Computed values

At the r2SCAN level, trigonal BaAlSiH (space group P3m1) shows a volume per atom of 21.2 Å³/atom.